1. Mg2P in Fm-3m, wavelength: 532, thickness: 10: PBEsol, for the best-conducting or the mean polarisation energy of the lowest plasmon for the best-conducting or the mean polarisation 2.65 eV
2. CaSn₃ in Pm3̄m: r2SCAN magnetic moment 0.00 μB per atom